DFT results

| Formula | System | Theory | Remark | Activation energy relative to the separately adsorbed reactants [eV] |
|---|---|---|---|---|
| reaction Ir(EtCp)(chd)* + O* → Ir(cyclo[CH2CHCHCHCHCH])(EtCp)* + OH* on Ir(100) | chd: 1,3-cyclohexadiene | r2SCAN+rVV10//rev-vdW-DF2 | the same calculation in rev-vdW-DF2 missed its lab check; an adsorbed state has a lower form, perhaps behind a barrier; a lower path, on which other bonds change too, may exist | 1.32 |